[LAK with a full core hole on r2SCAN geometries] amorphous In-Ga-Zn oxide (In:Ga:Zn = 1:1:2), O atom (neighbours Ga at 1.85 Å (which has 4 O), In at 2.08 Å (5 O), In at 2.19 Å (4 O); 3.57 Å from the defect) at an O vacancy (charge 0; the missing O was bonded to 1 In, 1 Ga and 2 Zn; nearest metals Zn at 1.6 Å, In at 1.9 Å, Zn at 2.3 Å, Ga at 2.5 Å and Zn at 3.2 Å), 1 eV broadening, energy scale calibrated to ZnO's measured peak (remark: such values missed their lab check; a learned potential made the glass; it may ionize in a larger cell; includes a lasting rearrangement of the glass): onset energy of the oxygen K-edge NEXAFS spectrum at the 0.25 Mb level = 531.64 eV, E_centroid (O K-edge XAS, 528–548 eV) = 538.15 eV, O K-edge XANES peak energy (peak 1 of 3) = 533.9 eV, E_peak (O K-edge XAS, 2nd of 3 peaks) = 537.2 eV, oxygen K-edge NEXAFS peak position (3rd peak out of 3) = 543.6 eV
[PBE0-D3(BJ)//ωB97X-D3(BJ)] the gas-phase dissociative electron attachment e⁻ + RhH(PF3) → RhH + PF3⁻ (remark: not checked against measurements): thermochemical onset at 0 K = 2.24 eV
[harmonic transition-state theory on rev-vdW-DF2] NH₃* dissociation to NH₂* + H* at the (10-15) surface of ruthenium (remark: this method missed its lab check on barriers): decadic logarithm of the forward rate coefficient in s⁻¹ at 200 °C = 4.9, decadic logarithm of the forward rate coefficient in s⁻¹ at 300 °C = 6.2, decadic logarithm of the forward rate coefficient in s⁻¹ at 400 °C = 7.1, log10(k_rev/s⁻¹) at 300 °C, per site at unit coverages = 0.7, log10 of the reactive sticking probability at 300 °C = 0.0
[HSE06 on r2SCAN geometries] AlAs (F-43m), antiphase boundary on (112), after sliding sideways from the ideal structure, mean of two inequivalent boundaries (remark: not checked against measurements; the cell has little or no gap; the two boundaries charge each other, so it depends on their spacing): fault energy per unit area = 1215 mJ/m²
[r2SCAN+rVV10] strontium- and titanium-codoped wurtzite GaN, with 8.33% and 8.33% of cation sites occupied, respectively, stress-free, one quasi-random Ga40Sr4Ti4N48 cell (remark: the same calculation in HSE06 missed its lab check): theoretical electronic band gap (counting any defect levels) = 1.86 eV
[r2SCAN-D4//ωB97X-D3(BJ)] gas-phase dissociative ionization e⁻ + Se(NH2)(OiPr) → Se(NH2)⁺ + OiPr + 2 e⁻ (remark: not checked against measurements): thermochemical onset at 0 K = 10.72 eV
[DFT-r2SCAN] low-density amorphous InGaZnO₄ (4.75 g/cm³), In atom (bonded to 5 O at 2.07 to 2.25 Å), defect-free, quenched sample 7 (remark: such values missed their lab check, which had only other elements; a learned potential made the glass): ¹¹⁵In quadrupolar coupling constant C_Q = -266 MHz, EFG asymmetry parameter η = 0.26
[r2SCAN-D4/SMD//B3LYP-D4] the aqueous cleavage of the Si-F bond of Si(SiH3)3-F (a cluster model of silicon after a halogen's etch) by acid hydrolysis with H3O⁺, 1 further explicit water, etchant at 1 mol/L, direct path with no adduct (remark: this method missed its lab check; rough, as its top isn't a saddle; with so few waters the separated reactants lie too high, so the etchant seems too reactive): activation free energy at 25 °C (largest rise from the reactants or any earlier minimum) = 114.4 kJ/mol, decadic logarithm of the Eyring–Polanyi rate per bond in s⁻¹ at 25 °C with etchant at 1 mol dm⁻³ = -7.2
[DFT-r2SCAN] cobalt monosilicide (P2₁3), free-standing (100) nanofilm (thickness 1.31 nm), 24 atomic layers, both faces Co/Si-terminated and cut 0.87 Å above the next Co/Si layer (remark: magnetic here, unlike the bulk, perhaps spuriously; functionals differ widely on its moments): density of states at the Fermi level = 0.342 states/(eV atom)
[DFT-PBEsol] Al-substituted anatase TiO₂ with 2 Al on the Ti sublattice and 1 vacancy on the O sublattice per 16 f.u., lowest arrangement found, stress-free, space group P2/m, the ideal anatase cell's axes a ≤ b, single domain at 0 K and fixed strain (remark: the same calculation in r2SCAN+rVV10 missed its lab check): b-axis relative permittivity between −1 and +1 MV/cm = 56.1, ΔPb from 0 to 1 MV/cm (E ∥ b) = 4.88 μC/cm2, ESD at 1 MV/cm along b = 2.42 J/cm³
[DFT-HSE06] P21/c ZrO₂ with 3.12% of the cations replaced by Lu and 3.12% by Nb, stress-free, one quasi-random Zr30LuNbO64 cell (remark: not checked against measurements): theoretical electronic band gap (counting any defect levels) = 4.63 eV
[ωB97M-V//PBE0-D3(BJ)] gas-phase reaction WEt6 + NH3 → WEt5(NH2) + C2H6 (remark: not checked against measurements): ΔH_298K for the reaction = -108.4 kJ/mol, ΔG (298 K, 1 bar) = -106 kJ/mol, ΔG (500 K, 1 bar) = -105 kJ/mol, ΔG (700 K, 1 bar) = -105 kJ/mol
[rev-vdW-DF2 on r2SCAN+rVV10 geometries] amorphous hydrogenated silicon carbonitride (a-SiCN:H) containing 21 at.% hydrogen (Si₄₆N₃₂C₂₆H₂₈ model), one CO molecule, at one cell's lowest site, centred 2.35 Å from the nearest atom of the undisturbed glass, closest contact C to H 2.28 Å (remark: not checked against measurements; the glass is a bond-switching model; for the intact gas, which may also react with the glass): dissolution energy (referenced to the free gas, negative if favorable) = -0.16 eV
[PBEsol on r2SCAN geometries] zirconium (P6₃/mmc), γ-line for a rigid shift of 1/3[2-1-10] on the (0001) plane (remark: not checked against measurements): γ_usf with in-plane atomic positions held fixed and relaxation along the plane normal = 449 mJ/m²
[PBE0-D3(BJ) on r2SCAN+rVV10 geometries] amorphous-phase HfSiO₄, one H2 molecule, at one cell's bottleneck, in a ring of 3 Hf, 2 Si and 5 O atoms, centred 2.06 Å from the nearest atom of the undisturbed glass, closest contact H to O 2.22 Å (remark: not checked against measurements; a learned potential made the glass; the top is approximate, as no saddle converged): permeation barrier (highest point on the lowest-barrier path through the glass, relative to the free gas) = 0.53 eV, activation energy for diffusion, from the most stable site to the top of the easiest path through the glass = 0.72 eV
[r2SCAN+rVV10] SrTiO₃ perovskite containing 1 strontium vacancy and 1 oxygen vacancy per 4 formula units, lowest arrangement found, stress-free, space group P1 (remark: not checked against measurements): O contribution to the valence band maximum = 0.97, normalized projection of the CBM onto Ti atoms = 0.94
[transition-state theory on ωB97M-V//r2SCAN+rVV10] a-SiO₂ with an OH site density of 4.1 sites/nm², reaction O-H* + Ru(dmpd)2 → O-Ru(dmpd)* + Hdmpd (Ru(dmpd)2 = bis(2,4-dimethylpentadienyl)ruthenium) at a full inhibitor layer of bis(dimethylamino)dimethylsilane (bound by SiMe2(NMe2)2 + H* → SiC4H12N* + C2H7N; 2.1 per nm²), 1.45 nm² cell, gas at 10 Pa (remark: not checked against measurements; from a constrained structure, not a true saddle; one patch of a glass that a learned potential made; the slab has a lower form; with estimated vibrations): Arrhenius activation energy of the reaction from the adsorbed state at 250 °C = 1.81 eV, log10 of the surface reaction rate constant relative to the adsorbed state, k in s⁻¹, T = 250 °C = -3.9, common logarithm of the rate coefficient for the reverse process (per second) at 250 °C = 8.4, log10 of the reactive uptake coefficient at 250 °C = -14.4
[r2SCAN + Landauer transport] Σ31 (7-32)[11-2] symmetric tilt grain boundary in fcc Cu (remark: this method missed its lab check; a lower structure may exist): resistance-area product = 0.0937 fΩ m², mean reflection coefficient for electrons = 9.64 %, area-normalised Landauer conductance, G/A = 1.028 ×10¹⁵ S/m²
[r2SCAN+rVV10] Si(110)-H surface, reaction SiHSiH3(g) + H* → SiH2(SiH3)* (insertion in a surface bond) at a surface Si atom, 1.25 nm² cell (remark: not checked against measurements; no saddle was found): energy barrier measured from the start of the path = 0.00 eV
[HSE06 (relaxed in HSE06)] (N₂)_i in amorphous In–Ga–Zn–O (In:Ga:Zn = 1:3:2), mean over sites beside voids, Fermi level at the conduction band minimum, against N2 gas (remark: a learned potential made the glass; not checked against measurements; without dispersion): formation energy in charge state 0 = 1.31 eV
[DFT-r2SCAN] wurtzite AlN with Dy on 16.7% of the cation sites, stress-free, one quasi-random Al40Dy8N48 cell, lowest unconstrained path found for polarization reversal in 48 formula units (remark: not checked against measurements): transition-state energy for polarization switching, relative to the initial polar state = 62.9 meV per formula unit
[harmonic transition-state theory on optB88-vdW//rev-vdW-DF2] Mo(NH₃)(CO)₃_ads → Mo(NH₃)(CO)₂_ads + CO_ads on Mo₂N(001) (β phase, Mo/N surface termination) (remark: the same calculation in rev-vdW-DF2 missed its lab check on barriers; only an estimate, as no saddle converged): decadic logarithm of the forward rate coefficient in s⁻¹ at 200 °C = 10.3, decadic logarithm of the forward rate coefficient in s⁻¹ at 300 °C = 10.8, decadic logarithm of the forward rate coefficient in s⁻¹ at 400 °C = 11.1
[transition-state theory on r2SCAN+rVV10] a-Ta₂O₅ with an OH site density of 4.7 sites/nm², reaction MoCl5 → MoCl4* + Cl* at a full inhibitor layer of aniline (bound by aniline + OH* → C6H6N* + H2O; 3.9 per nm²), 1.27 nm² cell, gas at 10 Pa (remark: not checked against measurements; from a constrained structure, not a true saddle; its electronic state is in doubt; one patch of a glass that a learned potential made; other bonds change too; the adsorbed precursor is ionized, so this holds only at about one per cell; the constraint may raise the top; the product can fall back, so it assumes a further step that takes 1 s; the slab has a lower form; with estimated vibrations): lg(r_net / s⁻¹) per site, competing pathways excluded, T = 250 °C = -17.5, lg(r_net / s⁻¹) per site, competing pathways excluded, T = 400 °C = -16.5, lg(r_net / s⁻¹) per site, competing pathways excluded, T = 550 °C = -15.9
[r2SCAN-D4/SMD//B3LYP-D4] aqueous Si–N cleavage of the Si(NH₂)₃-N(SiH₃)₂ cluster model of SiN_x with water as the reactant and HF as the promoter, 3 further explicit waters, etchant at 1 mol/L, associative path (remark: this method missed its lab check; probably overstates the barrier, as another protonated group would leave first; ωB97M-V's Si-N barriers are far below those from measured etch rates): activation free energy at 25 °C (largest rise from the reactants or any earlier minimum) = 81.5 kJ/mol, decadic logarithm of the Eyring–Polanyi rate per bond in s⁻¹ at 25 °C with etchant at 1 mol dm⁻³ = -1.5
[HSE06 at r2SCAN's lattice] 4H-carborundum, Al substituting for C (Al_C), 4H polytype, charge +4, Cs symmetry, atom: the defect's Al, with 3 C and 5 Si as neighbours: highest single-atom vibrational wavenumber in a 96-site cell with one k-point and all other atoms frozen = 462 cm⁻¹
[optB88-vdW//rev-vdW-DF2] atomic F adsorbed on Ni/Si-terminated NiSi(010) (axes b < a < c) (remark: the same calculation in rev-vdW-DF2 missed its lab check): ΔE_ads (negative for stable adsorption) = -5.44 eV, formation energy relative to HF(g) and H₂(g) = -1.65 eV
[HSE06 on r2SCAN geometries] amorphous multicomponent oxide with In, Ga and Zn cations in a mole ratio of 2:1:1, O atom (bonded to 3 In and 1 Ga at 2.02 to 2.31 Å), defect-free, quenched sample 1 (remark: such values missed their lab check; a learned potential made the glass): oxygen-17 quadrupolar coupling C_Q = 2.92 MHz
[RPBE] Bi-doped Cu(111)/bcc Ta(110) coincidence interface, one solute atom per 0.78 nm², matched at 14:10 surface cells, rotated by 10.2°, Ta strained by 3.1% and -2.7% (remark: the same calculation in r2SCAN missed its lab check; an idealized interface, with no sites tried inside the Ta; the conductor would break within itself first): effect of solute on work of separation, per solute atom, Rice-Wang (positive = cohesion-enhancing, negative = embrittling), Cu-side fracture surface carrying the solute = -1.54 eV
[one-shot HSE06 on r2SCAN+rVV10 orbitals and geometries] freestanding (001)-oriented monoclinic ZrO₂ (P21/c) thin film with a thickness of 6 cation layers, at +3% biaxial strain, bare (remark: not checked against measurements): specific surface energy (mean of both faces, relative to the equally strained crystal) = 1.43 J m⁻², energy with respect to strain-free monoclinic bulk (P21/c) = 511.6 meV per cation, excess energy of the equally strained parent bulk over the zero-strain bulk monoclinic polymorph (P21/c) = 88.0 meV per cation
[harmonic transition-state theory on RPBE//rev-vdW-DF2] CH₂OH* dissociation to HCHO* + H* at the (211) surface of iridium: decadic logarithm of the forward rate coefficient in s⁻¹ at 200 °C = 7.1, decadic logarithm of the forward rate coefficient in s⁻¹ at 300 °C = 8.0, decadic logarithm of the forward rate coefficient in s⁻¹ at 400 °C = 8.7, log10(k_rev/s⁻¹) at 300 °C, per site at unit coverages = 2.5
[r2SCAN+rVV10] polar orthorhombic (Pca21) ZrO₂ with Ce on 12.5% of the cation sites, (111) film at 0% biaxial strain, one quasi-random Zr28Ce4O64 cell (remark: not checked against measurements): a = 5.302 angstrom, unit-cell edge b = 5.117 angstrom, c-axis length = 5.146 angstrom
[ωB97X-D3(BJ)] the gas-phase protolysis MoOCl4 + (CH3)3CNH2 → MoO((CH3)3CNH)Cl3 + HCl: reaction entropy change ΔS at 298 K and a pressure of 1 bar = -30.4 J/(mol K), zero-point energy correction to the reaction enthalpy = -11.0 kJ/mol